First-principles data

HSE06 hybrid DFT gives a Ga vacancy near the interface of SiO2 on the polar faces of GaN (depth 3.3 Å in the GaN, Ga-polar (0001) face against SiO2, interface 1) (remark: one site in one model; a metastable level; the defect moves or rebonds away from this site; a broken-symmetry spin state; this method missed its lab check) an E(+2/+1) − EV, with EV of GaN of 1.12 eV.